Simulation summary

With HSE, we obtain for the point defect Ga_Sn in rutile O₂Sn (P4₂/mnm) (charge +1, spin 1, about C2v symmetry, nucleus: Sn with 6 O at 2.02 to 2.19 Å, 2.19 Å from the atom with the most spin, mean of 2 alike) (remark: the isotropic part lacks core polarization) a Fermi contact term of the ¹¹⁹Sn hyperfine interaction of 55.9 MHz and an A_dip(¹¹⁹Sn) (A∥ = A_iso + 2A_dip) of 3.04 MHz. Calculations on bis(cyclopentadienyl)dimethylhafnium adsorbed on a full inhibitor layer of aniline (bound by aniline + OH* → C6H6N* + H2O; 4.2 per nm²) on a-HfO₂ with a surface OH coverage of 6.7 per nm² (1.19 nm² cell, gas at 10 Pa) with transition-state theory on rev-vdW-DF2//r²SCAN+rVV10 (remark: not checked against measurements; one patch of a glass that a learned potential made; with estimated vibrations) yield a log10 of the fractional coverage of physisorbed or chemisorbed intact molecules in equilibrium with the gas at 250 °C, not counting reactions of -9.2.